{"compound": "AlN(10-10) passivated with one NH2 group on every outermost Al and one H atom on every outermost N", "system": "band of the bend of NH bonded to three Al (mixed with the Mo-O stretch of O bonded to Mo; the lower in wavenumber of 2 such; one mode per cell) at the reacting site after the step N-H* + MoO2Cl2 → N-MoO2Cl* + HCl, 0.9 nm² cell", "method": "PBEsol", "remark": "not checked against measurements; the product may have lower forms", "I_IR per cell (E ⊥ surface) [km/mol]": 24}
{"compound": "gallium(III) nitride", "system": "boron-for-gallium substitution next to a phosphorus-for-nitrogen substitution, charge +1, spin 1/2, about Cs symmetry", "method": "PBEsol on HSE06 geometries", "remark": "this charge is never the stable one", "integrated spin density summed over all B sites [electrons]": 0.04, "integrated spin density summed over all Ga sites [electrons]": 0.06, "integrated spin density summed over all N sites [electrons]": 0.64, "integrated spin density summed over all P sites [electrons]": 0.25}
{"compound": "InAlP2(P-4m2):O_P 6.25%, 1.4×10²¹ cm⁻³", "system": "ordered alloy, periodic array of neutral dopants, at the undoped r2SCAN lattice, no spin-orbit coupling", "method": "TASK on r²SCAN geometries", "remark": "not checked against measurements; one dopant per cell can't show mixed charge states", "free-carrier-to-dopant ratio n_free/N_dop (carriers in host bands)": 0.00}
{"compound": "baddeleyite-type hafnium dioxide", "system": "sulfur-for-oxygen substitution next to a titanium-for-hafnium substitution, charge -2, spin 1, on the O site with 3 Hf at a mean 2.08 Å, about C1 symmetry, nucleus: Ti with 6 O at 2.16 to 2.31 Å and 1 S at 2.33 Å, part of the defect and with the most spin", "method": "DD-PBE0 on HSE06 geometries", "remark": "not checked against measurements", "C_Q(⁴⁷Ti) [MHz]": -35.1}
{"compound": "RhSi", "space_group": "Pnma", "system": "Mn on Rh's site, rich limits set by the pure elements or spontaneous vacancies, ignoring other compounds", "method": "RPBE on r²SCAN geometries", "remark": "not checked against measurements", "Mn impurity formation energy in the Rh-rich limit, referenced to bulk Mn [eV]": 1.13, "Mn impurity formation energy in the Si-rich limit, referenced to bulk Mn [eV]": -0.45}
{"compound": "wurtzite ZnO with 25% Na and 25% Al on the cation sublattice", "system": "stress-free, one quasi-random Zn24Na12Al12O48 cell, uniform polarization reversal through the layered hexagonal structure", "method": "HSE06 on r²SCAN+rVV10 geometries", "calculated band gap (at the transition state) [eV]": 2.5}
{"compound": "α-cristobalite SiO2(101) with 4.9 single silanols per nm²", "system": "band of the O-H stretch of hydrogen-bonded OH bonded to Si (the lower in wavenumber of 2 such; one mode per cell) at the reacting site after the step Ge-O-H* + Hf(NMe2)4 → Ge-O-Hf(NMe2)3* + HNMe2 (earlier: GeCl4 binds at O-H and loses Cl as HCl, then H2O replaces the grafted group's Cl with OH, releasing HCl (three times)), 1.6 nm² cell", "method": "PBEsol", "remark": "not checked against measurements; the product may have lower forms", "I_IR per cell (E ⊥ surface) [km/mol]": 230}
{"compound": "the reaction Ru(C6H6)(chd)* → Ru(cyclo[CCHCHCHCHCH])(chd)* + H* on Ru(10-15) precovered with 1.2 chd per nm²", "system": "1.69 nm² cell, chd: 1,3-cyclohexadiene", "method": "harmonic transition-state theory on r²SCAN+rVV10//rev-vdW-DF2", "remark": "the same calculation in rev-vdW-DF2 missed its lab check on clean surfaces' barriers; an adsorbate's ring lies on the surface, and has nearly left its metal; may be too fast, as any rise to the separated fragments isn't counted", "decadic logarithm of the forward rate coefficient in s⁻¹ at 200 °C": 7.2, "decadic logarithm of the forward rate coefficient in s⁻¹ at 300 °C": 8.2, "decadic logarithm of the forward rate coefficient in s⁻¹ at 400 °C": 8.9}
{"compound": "amorphous oxide with a metal composition of In:Ga:Zn = 3:2:1", "system": "O atom (neighbours Ga at 1.88 Å (which has 4 O), Ga at 2.02 Å (5 O), In at 2.28 Å (6 O), In at 2.49 Å (6 O)), defect-free, quenched sample 3, 1 eV broadening, energy scale calibrated to ZnO's measured peak", "method": "r²SCAN with half a core hole", "remark": "not checked against measurements; a learned potential made the glass", "peak absorption cross section at the oxygen K edge (1st peak out of 4) [Mb]": 1.44, "O K-edge absorption cross section at the 2nd of 4 peaks [Mb]": 1.04, "oxygen K-edge X-ray absorption cross section at peak 3 of 4 [Mb]": 0.78, "O K-edge NEXAFS peak height (absolute cross section, 4th of 4 peaks) [Mb]": 0.80}
{"compound": "GaAlAs2 (P-4m2) with Si on 3.12% of the Ga sites (3.4×10²⁰ cm⁻³)", "system": "ordered alloy, periodic array of neutral dopants, at the undoped r2SCAN lattice, no spin-orbit coupling", "method": "r2SCAN", "remark": "the same calculation in HSE06 missed its lab check; the sampled k-points may miss some valleys", "Fermi level relative to the valence band maximum [eV]": 1.746, "upward shift of the absorption onset energy [eV]": 0.253, "conduction-electron optical mass m_opt [m_e]": 0.288, "ω_p (unscreened) [eV]": 1.28}
{"compound": "reaction Al(iPr-amd)(C2H5)* → Al(iPr-amd)* + C2H5* on Al-terminated NiAl(100)", "system": "iPr-amd: N,N'-diisopropylacetamidinate", "method": "optB88-vdW//rev-vdW-DF2", "remark": "this method puts whole depositions too far uphill", "ΔE of reaction with adsorbates at infinite separation [eV]": -0.01}
{"compound": "hydroxylated α-Al2O3(0001) surface with 15.3 bridging OH groups per nm²", "system": "band of the bend of OH bonded to two Al (the higher in wavenumber of 2 such; one mode per cell) at the reacting site after the step O-H* + Ru(EtCp)2 → O-Ru(EtCp)* + EtCpH, 1.4 nm² cell", "method": "PBEsol", "remark": "not checked against measurements; the product may have lower forms; less sure, as it couples to atoms that were held", "I_IR per cell (E ⊥ surface) [km/mol]": 1.1}
{"compound": "pristine Cu(111) after an uptake of 18.2 S atoms nm⁻²", "system": "recoil ejection of S from the surface, kick along the outward normal to the S atom, which has 3 S-Cu bonds to the surface and is outermost, 0.66 nm² cell at 0 K, one trajectory after a recoil of 5.235 eV", "method": "r²SCAN molecular dynamics", "largest force drawing S back toward the surface [eV/Å]": 3.45, "outward normal displacement of S at peak force [Å]": 0.70, "ejection angle from the surface normal as the S clears the surface [°]": 24, "parallel kinetic energy E_∥ of S on clearing the surface [eV]": 0.03, "slab KE as S clears the surface [eV]": 0.33, "largest displacement of any substrate atom when the sulfur atom breaks free of the surface [Å]": 0.57}
{"compound": "amorphous Ga-Zn oxide (Ga:Zn = 1:1)", "system": "O atom (bonded to 3 Ga; 3.72 Å from the defect) at interstitial H (charge +1; as a hydroxyl; nearest metals Zn at 2.4 Å, Ga at 2.4 Å, Zn at 2.4 Å, Ga at 2.6 Å and Zn at 3.0 Å)", "method": "r2SCAN", "remark": "not checked against measurements; a learned potential made the glass; without the cell's charged background, about 0.2 eV higher per unit of positive charge; with the core hole its sign may differ", "initial-state O 1s core-level shift (CLS) from the mean O binding energy in the defect-free film [eV]": 0.77, "initial-state oxygen 1s core-electron binding energy minus that of the same atom without the defect [eV]": 0.39}
{"compound": "non-crystalline HfSiO4", "system": "reaction Si-O + CH3OH → Si-OCH3 + H-O of one molecule with one Si-O bond, at one 1.62 Å bond picked for a low transition state, with the attacked Si bonded to 4 O, and the leaving O to 1 Si and 2 Hf at angles of 93° and 171° to the bond", "method": "r²SCAN+rVV10", "remark": "not checked against measurements; a learned potential made the glass; other bonds change too; the search is unsure in glasses with a metal", "relative energy ΔE of the reactant complex (free gas + empty glass = 0) [eV]": -0.76}
{"compound": "amorphous oxide with a metal composition of In:Ga:Zn = 1:1:2", "system": "O atom (neighbours Zn at 1.95 Å (which has 4 O), Zn at 2.00 Å (4 O), Zn at 2.04 Å (4 O), Zn at 2.07 Å (4 O)), defect-free, quenched sample 6, 1 eV broadening, energy scale calibrated to ZnO's measured peak", "method": "r²SCAN with half a core hole", "remark": "such values missed their lab check; a learned potential made the glass", "O K-edge onset energy (σ = 0.25 Mb) [eV]": 531.74, "center of gravity of the O K-edge absorption from 528 to 548 eV [eV]": 538.45, "oxygen K-edge absorption peak energy (1st of 2 peaks) [eV]": 534.9, "absorption peak position E_peak at the O K edge (peak 2 of 2) [eV]": 537.2}